Crystal & Case & Theory & Remark & Result \\
\hline
dissociation of adsorbed SiH₄ into adsorbed SiH₃ and H on F-precovered Mo(110) (7.1 F atoms per nm²) & lateral cell area: 1.12 nm² & harmonic transition-state theory on rev-vdW-DF2 & this method missed its lab check on clean surfaces' barriers; the layer rearranges into a higher form than its reference, and a lower one may exist; an adsorbed state may be short-lived & log10 of the reverse reaction rate per site in s⁻¹ at unit coverages and 300 °C 10.8 \\
MoOCl₄* + SiI₃* → MoOCl₃* + SiClI₃* step on the (112) surface of tetragonal MoSi₂ with Si termination & - & harmonic transition-state theory on rev-vdW-DF2 & this method missed its lab check on barriers; an adsorbate has partly split; the surface itself rearranges; a much lower path may exist & log10 of the reverse reaction rate per site in s⁻¹ at unit coverages and 300 °C -11.0 \\
the reaction BHN(C(CH3)(NCH3))(CH3)* → Me-amd* + BH* on Ru(10-15) & Me-amd: N,N'-dimethylacetamidinate & harmonic transition-state theory on optB88-vdW//rev-vdW-DF2 & the same calculation in rev-vdW-DF2 missed its lab check on barriers; the barrier may be far too high, as the path may not begin at the reactant's lowest pose & log10 of the reverse reaction rate per site in s⁻¹ at unit coverages and 300 °C 5.2 \\
the reaction HCl* → Cl* + H* on Si-terminated C54-TiSi2(111) precovered with 7.3 Cl per nm² & 1.36 nm² cell & harmonic transition-state theory on rev-vdW-DF2 & this method missed its lab check on clean surfaces' barriers; the surface itself rearranges; an adsorbed state may be short-lived; the layer has a lower arrangement that the search missed; counts from the reactant's rearranged layer; the top may be too high, as its layer is in a higher form than the reactant's; may include a further rebuilding of the surface & log10 of the reverse reaction rate per site in s⁻¹ at unit coverages and 300 °C 2.0 \\
decomposition of adsorbed CHC(C)O to adsorbed CCO and adsorbed CH on Rh(211) with 16.9 preadsorbed O atoms per nm² & lateral cell area: 1.07 nm² & harmonic transition-state theory on r2SCAN+rVV10//rev-vdW-DF2 & the same calculation in rev-vdW-DF2 missed its lab check on clean surfaces' barriers; the surface itself rearranges; an adsorbed state may be short-lived; the layer rearranges into a lower form than its reference; the layer has a lower arrangement that the search missed; the energy of spin polarization is rev-vdW-DF2's; the layer rearranges into a higher form than its reference, and a lower one may exist; may include a further rebuilding of the surface; the layer is metastable; the slab's lower magnetic state isn't used & log10 of the reverse reaction rate per site in s⁻¹ at unit coverages and 300 °C -2.5 \\
N₂H₄* + F* -> NH₂NH* + HF* on Ir (111) & - & harmonic transition-state theory on r2SCAN+rVV10//rev-vdW-DF2 & the same calculation in rev-vdW-DF2 missed its lab check on barriers & log10 of the reverse reaction rate per site in s⁻¹ at unit coverages and 300 °C 9.8 \\
reaction of adsorbed Mo(NH)Br₃ to form adsorbed Mo(HBr)NBr₂ at the molybdenum/nitrogen-terminated (001) face of beta-phase Mo₂N & - & harmonic transition-state theory on r2SCAN+rVV10//rev-vdW-DF2 & the same calculation in rev-vdW-DF2 missed its lab check on barriers; a bond is so stretched that an adsorbate may be little more than its pieces; the program warned about an electronic state & log10 k_r (s⁻¹) for the reverse reaction at 300 °C 7.3 \\